First-principles data

[r2SCAN meta-GGA] tantalum carbide (Fm3̄m, no. 225), Ir diffusing by the vacancy mechanism, on Ta's site, paired with a vacancy of Ta (remark: not checked against measurements): solute-vacancy binding energy (positive if they attract) = 0.40 eV
[PBEsol on r2SCAN geometries] ditungsten carbide (P3̄1m, no. 162), Na diffusing by the vacancy mechanism, on W's site, paired with a vacancy of W (remark: not checked against measurements): solute-vacancy binding energy (positive if they attract) = 0.43 eV
[optB86b-vdW on r2SCAN geometries] tantalum hemicarbide (P3̄m1, no. 164), Ir diffusing by the vacancy mechanism, on Ta's site, paired with a vacancy of Ta (remark: not checked against measurements; the host rearranges differently round the pair and the lone vacancy): solute-vacancy binding energy (positive if they attract) = 0.76 eV
[optB86b-vdW on r2SCAN geometries] OsAl (Pm3̄m, no. 221), Si diffusing by the vacancy mechanism, starting from Si on Os's site and a vacancy of Os, whose lowest pair has Si moved to Al's site (remark: not checked against measurements; the host rearranges differently round the pair and the lone vacancy): solute-vacancy binding energy (positive if they attract) = 0.90 eV
[optB86b-vdW on r2SCAN geometries] Ni2Al3 (P-3m1), Nb migration by the vacancy mechanism, on Al's site, paired with a vacancy of Al (remark: not checked against measurements; a lower resting form in this method isn't counted; a structure wasn't relaxed in its final electronic state): solute-vacancy binding energy (positive if they attract) = 0.34 eV
[optB86b-vdW on r2SCAN geometries] TaN (P-6m2), Na migration by the vacancy mechanism, on Ta's site, paired with a vacancy of Ta (remark: not checked against measurements; a structure wasn't relaxed in its final electronic state): solute-vacancy binding energy (positive if they attract) = 0.85 eV
[RPBE on r2SCAN geometries] tungsten carbide (P6̄m2, no. 187), Ta diffusing by the vacancy mechanism, on W's site, paired with a vacancy of W (remark: not checked against measurements): solute-vacancy binding energy (positive if they attract) = 0.27 eV
[optB86b-vdW on r2SCAN geometries] ScAl (Pm3̄m, no. 221), Co diffusing by the vacancy mechanism, on Sc's site, paired with a vacancy of Sc (remark: not checked against measurements; the whole cell distorts, so it may depend on the cell's size; may not be converged with the cell's size): solute-vacancy binding energy (positive if they attract) = 0.12 eV
[PBEsol on r2SCAN geometries] trimolybdenum silicide (Pm3̄n, no. 223), Nb diffusing by the vacancy mechanism, on Mo's site, paired with a vacancy of Mo (remark: not checked against measurements): solute-vacancy binding energy (positive if they attract) = 0.11 eV
[r2SCAN meta-GGA] TiAl3 (I4/mmm), W migration by the vacancy mechanism, starting from W on Al's site and a vacancy of Al, whose lowest pair has W moved to Ti's site (remark: not checked against measurements; a lower, disordered structure isn't counted; the host rearranges differently round the pair and the lone vacancy): solute-vacancy binding energy (positive if they attract) = 0.64 eV